| Formula | Case | Theory | Remark | Stable charge state q at E$_F$ = E$_V$ (amorphous InGaZn$_4$O$_7$) [e] | q at E$_F$ = E$_{CBM}$ of amorphous InGaZn$_4$O$_7$ [e] |
|---|---|---|---|---|---|
| substitutional Sn on an Zn site with added H near the amorphous Al$_2$O$_3$/amorphous InGaZn$_4$O$_7$ interface | 6.8 Å deep in a-InGaZn$_4$O$_7$, measured from interface 1 | hybrid DFT (HSE06) | one site in one model; shallow levels aren't counted | 3 | 1 |
| near-interfacial V_O in an amorphous HfO$_2$/InGaZn$_4$O$_7$ bilayer, both layers amorphous | 0.9 Å deep in a-InGaZn$_4$O$_7$, measured from interface 2 | TASK | one site in one model; shallow levels aren't counted; a nearby site is lower; a lower state of another sort isn't counted; a lower structure may be missing | 2 | 0.00 |